Calculated properties

rev-vdW-DF2 gives untwisted bilayer WS2 with stacking sequence AbA-AbA (under +4% biaxial strain, stacking listed bottom to top, anions in uppercase) (remark: not checked against measurements; sensitive to the choice of valence shells) an energy relative to AbA BcB stacking of 78.77 meV per unit cell and an interlayer spacing between the facing atomic planes of 3.651 Å.
rev-vdW-DF2 predicts that a bilayer of MoSSe (S-Mo-Se from the bottom) on WSe2 in AbA CaC stacking (sites lettered from the bottom, anions in capitals, strained to a common lattice) (remark: not checked against measurements; sensitive to the choice of valence shells) has an energy relative to AbA BcB stacking of 8.89 meV per unit cell and an interlayer spacing between the facing atomic planes of 3.098 Å.